Computed values

Formula, System, Functional, Remark, Infrared intensity per cell of a single line as high as the gain peak [km/mol]
bare Ru(0001), "gain peak (mostly the umbrella of CH3 bonded to three Ru) in the infrared difference spectrum (after less before, reacting groups only, field normal to the surface, 20 cm-1 line width) of the step OMe* → O* + CH3* (earlier: OMe is adsorbed alone), 1.0 nm² cell", r2SCAN+rVV10, not checked against measurements; the product may have lower forms, 19
α-cristobalite SiO2(101) with 4.9 single silanols per nm², "gain peak (mostly the O-H stretch of hydrogen-bonded OH bonded to Ge) in the infrared difference spectrum (after less before, reacting groups only, field normal to the surface, 20 cm-1 line width) of the step Ge-O-H* + HfCl4 → Ge-O-HfCl3* + HCl (earlier: GeCl4 binds at O-H and loses Cl as HCl, then H2O replaces the grafted group's Cl with OH, releasing HCl (three times)), 1.6 nm² cell", r2SCAN+rVV10, not checked against measurements; the product may have lower forms, 13
Si(110) covered with hydrogen except at the reacting site, "gain peak (mostly the Ge-H stretch of GeH3 bonded to Si; the lower in wavenumber of 2 such) in the infrared difference spectrum (after less before, reacting groups only, field normal to the surface, 20 cm-1 line width) of the step Ge2H6(g) → GeH3* + GeH3* (at two top atoms that face each other across a trough (bare Si and bare Si)), slab model with a cell area of 1.3 nm²", r2SCAN+rVV10, not checked against measurements; the product may have lower forms, 45
bare (110)-oriented Mo, "gain peak (mostly the antisymmetric deformation of CH3 bonded to Al and Mo) in the infrared difference spectrum (after less before, reacting groups only, field normal to the surface, 20 cm-1 line width) of the step AlHMe2 → AlMe2* + H*, slab model with a cell area of 1.1 nm²", r2SCAN+rVV10, not checked against measurements; the product may have lower forms, 2.8
bare buckled-dimer Ge(100)-p(2×2) surface, "gain peak (mostly the C-C stretch of CH3 bonded to C) in the infrared difference spectrum (after less before, reacting groups only, field normal to the surface, 20 cm-1 line width) of the step Hf(NEtMe)4 → Hf(NEtMe)3* + NEtMe*, slab model with a cell area of 1.3 nm²", r2SCAN+rVV10, not checked against measurements; the product may have lower forms, 30
"β-Si3N4(0001) (NH2: 6.0 nm⁻², NH: 6.0 nm⁻²)", "gain peak (mostly the scissor of NH2 bonded to Hf) in the infrared difference spectrum (after less before, reacting groups only, field normal to the surface, 20 cm-1 line width) of the step N-HfCl2(NH2)* + NH3 → N-HfCl(NH2)2* + HCl (earlier: HfCl4 binds at N-H and loses Cl as HCl, then NH3 replaces the grafted group's Cl with NH2, releasing HCl), slab model with a cell area of 1.5 nm²", r2SCAN+rVV10, not checked against measurements; the product may have lower forms, 28
AlN(10-10) with 1 ML OH atop surface Al and 1 ML H atop surface N (one per site), "gain peak (mostly the rock of CH3 bonded to N; the lower in wavenumber of 2 such) in the infrared difference spectrum (after less before, reacting groups only, field normal to the surface, 20 cm-1 line width) of the step O-H* + Hf(NMe2)4 → O-Hf(NMe2)3* + HNMe2, slab model with a cell area of 0.9 nm²", r2SCAN+rVV10, not checked against measurements; noisy force constants; the product may have lower forms, 2.0
"Si0.5Ge0.5(100) dimer row with OH on Si and H on Ge in every dimer, alternating side to side", "gain peak (mostly the antisymmetric deformation of CH3 bonded to N; the lower in wavenumber of 2 such) in the infrared difference spectrum (after less before, reacting groups only, field normal to the surface, 20 cm-1 line width) of the step O-H* + Hf(NMe2)4 → O-Hf(NMe2)3* + HNMe2, slab model with a cell area of 1.2 nm²", r2SCAN+rVV10, not checked against measurements; one random arrangement of the alloy; the product may have lower forms, 6.8